Computed values

crystal; space group; functional; remark; energy of mixing ΔE_mix (reference states: CsAlC2O6 and CsAlC2S6, both in space group R-3) [meV/atom]
CsAlC2S3O3; P1; DFT (r2SCAN); doubtful: the cell and its end members may not have kept one structure; 59.86
CsAlC2S2O4; P-1; hybrid DFT (HSE06); doubtful: the cell and its end members may not have kept one structure; 55.99